Simulation summary

O2-CoLiO2 (P6_3mc) (-2.25% biaxial strain in the (0001) plane, other dimensions held) was studied in PBEsol, where its frequency of the lowest Γ-point optical mode (negative values denote imaginary frequencies) equals 79.55 cm⁻¹.
Within PBE, LiTaO3 (R-3c) is found to have a frequency of the lowest Γ-point optical mode (negative values denote imaginary frequencies) of -159.4 cm⁻¹ and an ε∞ (isotropic average) of 5.417. As measured, LiTaO3 (R3c) has an electronic permittivity of 4.497 (single crystal, in the basal plane, 300 K, polarized infrared reflectivity).